According to r2SCAN molecular dynamics, one impact of a neutral 14.3 eV Xe atom on bare Pt(111) (incident at 45° from the normal, on a line that passes 1.71 Å from Pt at the top and 0.47 Å from Pt at the top, slab at 0 K, depths below the host's highest atom, negative above it) (remark: one trajectory, not a mean) has a kinetic energy of the slab (at 1.3 fs) of 0.00 eV, a kinetic energy of the slab (at 16.5 fs) of 0.00 eV, a kinetic energy of the slab (at 30.6 fs) of 0.00 eV, a kinetic energy of the slab (at 44.8 fs) of 0.00 eV, a kinetic energy of the slab (at 59 fs) of 0.00 eV and a kinetic energy of the slab (at 73.7 fs) of 0.10 eV. According to r2SCAN molecular dynamics, one impact of a neutral 25 eV He atom on W(100) without adsorbates (incident along the normal, on a line that passes 1.87 Å from W at the top and 0.60 Å from W 1.5 Å below the top, slab at 0 K, depths below the host's highest atom, negative above it) (remark: one trajectory, not a mean) has a kinetic energy of the slab (at 0.4 fs) of 0.00 eV, a kinetic energy of the slab (at 2.3 fs) of 0.00 eV, a kinetic energy of the slab (at 4.1 fs) of 0.00 eV, a kinetic energy of the slab (at 6.1 fs) of 0.00 eV, a kinetic energy of the slab (at 8 fs) of 0.00 eV and a kinetic energy of the slab (at 10.1 fs) of 0.01 eV. According to r2SCAN molecular dynamics, one impact of a neutral 50 eV Ar atom on clean (-111) surface of monoclinic HfO2 (incident along the normal, aimed at a point 0.1 Å from the highest Hf atom, on a line that passes 1.69 Å from O at the top and 0.10 Å from Hf 0.9 Å below the top, slab at 0 K, depths below the host's highest atom, negative above it) (remark: the pseudopotentials make the closest collision's repulsion too high; one trajectory, not a mean) has a kinetic energy of the slab (at 26.8 fs) of 22.41 eV, a kinetic energy of the slab (at 33.8 fs) of 24.97 eV, a kinetic energy of the slab (at 40.2 fs) of 22.74 eV, a kinetic energy of the slab (at 46.5 fs) of 20.69 eV, a kinetic energy of the slab (at 89 fs) of 10.96 eV and a kinetic energy of the slab (at 507.9 fs) of 9.45 eV. At the r2SCAN molecular dynamics level, one impact of a neutral 5 eV Cl atom on rearranged form of amorphous SiO2 with F (incident along the normal, aimed at a point 0.1 Å from the highest Si atom, on a line that passes 0.89 Å from F 0.8 Å above the top and 0.10 Å from Si 0.4 Å below the top, slab at 0 K, depths below the host's highest atom, negative above it) (remark: one trajectory, not a mean; a learned potential made the glass) shows a kinetic energy of the slab (at 112.4 fs) of 1.76 eV, a kinetic energy of the slab (at 154.3 fs) of 2.22 eV, a kinetic energy of the slab (at 190.3 fs) of 2.10 eV, a kinetic energy of the slab (at 217.3 fs) of 1.68 eV and a kinetic energy of the slab (at 259.3 fs) of 1.69 eV. At the r2SCAN molecular dynamics level, one impact of a neutral 25 eV Cl atom on bare Ru(0001) (incident along the normal, aimed at a point 0.1 Å from the highest Ru atom, on a line that passes 0.10 Å from Ru at the top and 1.48 Å from Ru 2.0 Å below the top, slab at 0 K, depths below the host's highest atom, negative above it) (remark: one trajectory, not a mean) shows a kinetic energy of the slab (at 0.7 fs) of 0.00 eV, a kinetic energy of the slab (at 5.9 fs) of 0.00 eV, a kinetic energy of the slab (at 11 fs) of 0.01 eV, a kinetic energy of the slab (at 16.4 fs) of 0.44 eV, a kinetic energy of the slab (at 19.6 fs) of 5.16 eV and a kinetic energy of the slab (at 29.2 fs) of 16.82 eV. According to r2SCAN molecular dynamics, one impact of a neutral 42 eV Ar atom on graphite(0001) (incident along the normal, aimed at a point 0.1 Å from the middle of the widest gap between the top atoms, on a line that passes 1.32 Å from C at the top and 1.36 Å from C at the top, slab at 0 K, depths below the host's highest atom, negative above it) (remark: the total energy wasn't well conserved; one trajectory, not a mean) has a kinetic energy of the slab (at 57.5 fs) of 23.25 eV, a kinetic energy of the slab (at 73.4 fs) of 16.28 eV, a kinetic energy of the slab (at 88.4 fs) of 14.88 eV, a kinetic energy of the slab (at 101.1 fs) of 9.40 eV, a kinetic energy of the slab (at 141.9 fs) of 21.68 eV and a kinetic energy of the slab (at 348.2 fs) of 10.36 eV. At the r2SCAN molecular dynamics level, one impact of a neutral 35 eV Ar atom on Si(100)-2×1 fully covered by F-Si-Si-F dimers (incident along the normal, aimed at a point 0.1 Å from the highest Si atom, on a line that passes 0.59 Å from F 1.5 Å above the top and 0.10 Å from Si at the top, slab at 0 K, depths below the host's highest atom, negative above it) (remark: one trajectory, not a mean) shows a kinetic energy of the slab (at 258.1 fs) of 8.24 eV and a kinetic energy of the slab (at 341.6 fs) of 8.79 eV. According to r2SCAN molecular dynamics, one impact of a neutral 5 eV H atom on NH2- and NH-containing a-Si3N4 in a rearranged atomic configuration (incident along the normal, on a line that passes 1.12 Å from N 4.2 Å below the top and 0.41 Å from Si 5.2 Å below the top, slab at 0 K, depths below the host's highest atom, negative above it) (remark: the total energy wasn't well conserved; one trajectory, not a mean; a learned potential made the glass) has a kinetic energy of the slab (at 55.4 fs) of 0.44 eV and a kinetic energy of the slab (at 96.7 fs) of 0.41 eV. According to r2SCAN molecular dynamics, one impact of a neutral 75 eV Ar atom on MoS2 in the monolayer limit (incident along the normal, aimed at a point 0.1 Å from the middle of the widest gap between the top atoms, on a line that passes 1.73 Å from S at the top and 1.87 Å from S at the top, slab at 0 K, depths below the host's highest atom, negative above it) (remark: one trajectory, not a mean) has a kinetic energy of the slab (at 0.7 fs) of 0.00 eV, a kinetic energy of the slab (at 4.1 fs) of 0.00 eV, a kinetic energy of the slab (at 7.5 fs) of 0.00 eV, a kinetic energy of the slab (at 11 fs) of 0.07 eV, a kinetic energy of the slab (at 14.6 fs) of 0.63 eV and a kinetic energy of the slab (at 18.5 fs) of 2.62 eV. According to r2SCAN molecular dynamics, one impact of a neutral 25 eV Ar atom on bare Mo(110) (incident along the normal, on a line that passes 1.56 Å from Mo at the top and 1.68 Å from Mo at the top, slab at 0 K, depths below the host's highest atom, negative above it) (remark: one trajectory, not a mean) has a kinetic energy of the slab (at 49.7 fs) of 12.60 eV, a kinetic energy of the slab (at 118.2 fs) of 6.32 eV, a kinetic energy of the slab (at 139.9 fs) of 4.57 eV, a kinetic energy of the slab (at 160.2 fs) of 5.70 eV, a kinetic energy of the slab (at 199.8 fs) of 6.99 eV and a kinetic energy of the slab (at 244.9 fs) of 8.89 eV.